Simulation summary

1. WVSe4, freestanding sheet, in the unit cell of MoWSe4: GGA-PBE magnetization M 0.09 μB per atom
2. CoNiNa2As2 [P-4m2], (110) in-plane biaxial strain of -0.75%: GGA-PBE calculated bandgap 0.00 eV
3. perovskite VCdO3: GGA-PBEsol average DOS within approximately ±0.4 eV of the Fermi level 0.465 states/eV per atom, spin polarisation in the vicinity of the Fermi level 60.96 %, maximum local spin moment 0.878 Bohr magnetons, E − E(Cmcm) -9.87 meV/atom
4. ZrSiC2 [P63mc]: MACE-MPA-0 (machine-learned potential) formation energy 0.15 eV/atom
5. PX-phase PTO: PBEsol+U orientationally averaged effective hole mass (harmonic average) 1.326 mₑ
6. Zn4Hg4S5Se3 [Cm]: Stillinger-Weber (force field) bulk modulus B0 69 GPa
7. MoWGe2Si2 [Cm]: PET-OMat-S (machine-learned potential) formation energy -0.19 eV/atom
8. PbSeO3 [P21/m], +1% uniaxial strain along [100]: rev-vdW-DF2 longest Se bond length in the first coordination shell 1.742 Å, average transverse strain -0.341 %